DFT results

r2SCAN+U predicts that Sr₂Ca₄Mn₅TiO₁₈ (P-3, No. 147) has a site magnetic moment (max.) of 2.54 μB, a magnetisation μ_0M of 0.00 T and an E(lowest non-FM order) − E(FM) of -28 meV per magnetic atom.

r2SCAN+U gives α-Eu₂Mo₃O₁₂ (remark: the magnetic order is undecided) a site magnetic moment (max.) of 5.97 μB, a magnetisation μ_0M of 0.59 T and an E(lowest non-FM order) − E(FM) of 0.0 meV per magnetic atom.

r2SCAN gives Li₂TaAl (P4mm, No. 99) a site magnetic moment (max.) of 0.19 μB, a magnetisation μ_0M of 0.00 T, a magnitude of the spin polarization at the Fermi level of 0.00 % and an E(lowest non-FM order) − E(FM) of -13.1 meV per magnetic atom.

r2SCAN predicts that Mn₃Rh₄Pd₂Ga₂Ge (P2₁/m, No. 11) has a site magnetic moment (max.) of 4.01 μB, a magnetisation μ_0M of 0.92 T, a magnitude of the spin polarization at the Fermi level of 28 % and an E(lowest non-FM order) − E(FM) of 13 meV per magnetic atom.

r2SCAN predicts that Ba₇ThTa₁₅MoO₄₈ (P3, No. 143) (remark: the magnetic order is undecided) has a site magnetic moment (max.) of 1.63 μB, a magnetisation μ_0M of 0.03 T and an E(lowest non-FM order) − E(FM) of 0.0 meV per magnetic atom.

r2SCAN gives U₃Zr₂C₅ (C2/m, No. 12) a site magnetic moment (max.) of 0.83 μB, a magnetisation μ_0M of 0.00 T and a magnitude of the spin polarization at the Fermi level of 0.00 %.

r2SCAN+U predicts that Cu₂Ti₅O₁₂ (P2₁/c, No. 14) has a site magnetic moment (max.) of 0.67 μB, a magnetisation μ_0M of 0.00 T and an E(lowest non-FM order) − E(FM) of -22 meV per magnetic atom.

r2SCAN predicts that Nb₂Au₂Hg₇Pb₅S₄ (P3m1, No. 156) (remark: the magnetic order is undecided) has a site magnetic moment (max.) of 0.23 μB, a magnetisation μ_0M of 0.02 T, a magnitude of the spin polarization at the Fermi level of 28 % and an E(lowest non-FM order) − E(FM) of 0.0 meV per magnetic atom.

r2SCAN gives Hf18C12Te5 (P-62m) (remark: the magnetic order is undecided) a site magnetic moment (max.) of 0.04 μB, a magnetisation μ_0M of 0.02 T and a magnitude of the spin polarization at the Fermi level of 15 %.

r2SCAN+U predicts that K₁₄Ni₈Sn₉O₃₂ (P1, No. 1) has a site magnetic moment (max.) of 1.71 μB, a magnetisation μ_0M of 0.00 T and an E(lowest non-FM order) − E(FM) of -1 meV per magnetic atom.

r2SCAN+U gives Ac₂FeAlO₆ (R-3, No. 148) a site magnetic moment (max.) of 4.00 μB, a magnetisation μ_0M of 0.00 T and an E(lowest non-FM order) − E(FM) of -15 meV per magnetic atom.

r2SCAN gives YCo (R-3m, No. 166) a site magnetic moment (max.) of 1.61 μB, a magnetisation μ_0M of 0.00 T, a magnitude of the spin polarization at the Fermi level of 0.00 % and an E(lowest non-FM order) − E(FM) of -33 meV per magnetic atom. In experiments on YCo (amorphous), the saturation moment per atom is 0.3 μB (film, 4.2 K).

r2SCAN+U predicts that Na3MoO5 (P4/nmm) (remark: the magnetic order is undecided) has a site magnetic moment (max.) of 0.87 μB, a magnetisation μ_0M of 0.09 T and an E(lowest non-FM order) − E(FM) of 0.0 meV per magnetic atom.

r2SCAN gives Ti₈Ga₂C₄Bi₃ (R3m, No. 160) (remark: the magnetic order is undecided) a site magnetic moment (max.) of 0.14 μB, a magnetisation μ_0M of 0.03 T and a magnitude of the spin polarization at the Fermi level of 25 %.

r2SCAN gives LiV7O16 (P21/m) (remark: the magnetic order is undecided) a site magnetic moment (max.) of 0.72 μB, a magnetisation μ_0M of 0.17 T, a magnitude of the spin polarization at the Fermi level of 100 % and an E(lowest non-FM order) − E(FM) of 3 meV per magnetic atom.

r2SCAN+U gives Lu6CoV5O22(O2) (Imm2) a site magnetic moment (max.) of 2.68 μB, a magnetisation μ_0M of 0.00 T and an E(lowest non-FM order) − E(FM) of -8 meV per magnetic atom.

r2SCAN predicts that AgCu₅Pt₆O₁₂ (P2/m, No. 10) has a site magnetic moment (max.) of 0.58 μB, a magnetisation μ_0M of 0.00 T and a magnitude of the spin polarization at the Fermi level of 0.00 %.

r2SCAN predicts that Cr₅B₆ (Cmmm, No. 65) has a site magnetic moment (max.) of 1.48 μB, a magnetisation μ_0M of 0.00 T, a magnitude of the spin polarization at the Fermi level of 0.00 % and an E(lowest non-FM order) − E(FM) of -16 meV per magnetic atom.

r2SCAN+rVV10 predicts that Bi₁₆CrMoSb₁₄Te₄₈ (Cm, No. 8) has a site magnetic moment (max.) of 3.23 μB, a magnetisation μ_0M of 0.00 T and an E(lowest non-FM order) − E(FM) of -15 meV per magnetic atom.

r2SCAN gives ordered Sr₂.₅Ca₀.₅Ir₂O₉ (Pc, No. 7) a site magnetic moment (max.) of 0.97 μB, a magnetisation μ_0M of 0.00 T and an E(lowest non-FM order) − E(FM) of -78 meV per magnetic atom.

r2SCAN gives Ca₂Gd₄Al₇Si₃O₂₃N (C2, No. 5) (remark: the magnetic order is undecided) a site magnetic moment (max.) of 6.86 μB, a magnetisation μ_0M of 0.00 T and an E(lowest non-FM order) − E(FM) of 0.0 meV per magnetic atom.

r2SCAN predicts that ZnPt₂O₆ (P4₂/mnm, No. 136) has a site magnetic moment (max.) of 0.23 μB, a magnetisation μ_0M of 0.00 T, a magnitude of the spin polarization at the Fermi level of 0.00 % and an E(lowest non-FM order) − E(FM) of -15.7 meV per magnetic atom.

r2SCAN predicts that Fe₅As₄ (I4/m, No. 87) has a site magnetic moment (max.) of 2.98 μB, a magnetisation μ_0M of 1.00 T, a magnitude of the spin polarization at the Fermi level of 12 % and an E(lowest non-FM order) − E(FM) of 6 meV per magnetic atom.

r2SCAN+rVV10 predicts that KVTe2 (C2/m) (remark: the magnetic order is undecided) has a site magnetic moment (max.) of 2.14 μB, a magnetisation μ_0M of 0.21 T, a magnitude of the spin polarization at the Fermi level of 77 % and an E(lowest non-FM order) − E(FM) of 2 meV per magnetic atom.